Formula	Case	Method	Remark	Activation energy of the reaction from the adsorbed state, from the local Arrhenius slope at 250 °C [eV]	Common logarithm of the forward reaction rate coefficient (per second, from the adsorbed state) at 250 °C	Base-10 logarithm of the reverse rate coefficient in s⁻¹ at 250 °C	Arrhenius activation energy for product desorption into the gas phase at 250 °C [eV]	lg(k_des/s⁻¹) for gaseous product desorption, T = 250 °C	log10 of the reactive sticking coefficient at 250 °C
SiOCH model surface of methylated a-SiO2 (2.8 Si-CH3/nm², 1.4 OH/nm²)	reaction O-H* + RuCpEt(CO)2 → O-RuEt(CO)2* + CpH (RuCpEt(CO)2 = dicarbonyl(cyclopentadienyl)(ethyl)ruthenium) at a full inhibitor layer of (dimethylamino)trimethylsilane (bound by SiMe3(NMe2) + H* → SiC3H9* + C2H7N; 0.7 per nm²), 1.45 nm² supercell, gas pressure 10 Pa	transition-state theory on optB88-vdW//r²SCAN+rVV10	not checked against measurements; one patch of a glass that a learned potential made; the slab may have a lower form; with estimated vibrations	1.45	-1.5	9.1	0.85	9.3	-12.7